crystal & system & theory & mean distance from N to 3 Si neighbours (for the defect's N, 64-site cell, one k-point) [Å] & mean distance from S to 3 Si neighbours (for the defect's S, 64-site cell, one k-point) [Å] \\
\hline
c-Si & interstitial N adjacent to a S substitutional, q = +1, point group Cs & PBEsol at r2SCAN's lattice & 1.740 & 2.330 \\